Simulation summary

When TaV2PtN (P4/mmm) is calculated with r²SCAN, the G is 139 GPa, the elastic modulus (E) is 349 GPa, the ν is 0.26, the density ρ is 12.3 g/cm³, the bulk modulus is 241 GPa and the universal elastic anisotropy (A_U) is 0.15.

When the titanium niobium gold nitride Ti2NbAuN (P4/mmm) is calculated with r²SCAN, the Nb magnetic moment is 0.10 Bohr magnetons.

We ran r²SCAN+rVV10 on Pb7PoBr12 (R-3) and found that its DOS-weighted average of E − E_VBM over occupied Br 4p states is -2.02 eV.

We ran r²SCAN on LaCu2GaAl (I-4m2) and found that its ε_2 at 0.5 eV excluding the intraband (Drude) term is 46, its ε_2 at 0.75 eV excluding the intraband (Drude) term is 38, its ε_2 at 1 eV excluding the intraband (Drude) term is 37, its ε_2 at 1.25 eV excluding the intraband (Drude) term is 23, its ε_2 at 1.5 eV excluding the intraband (Drude) term is 15 and its ε_2 at 2 eV excluding the intraband (Drude) term is 16.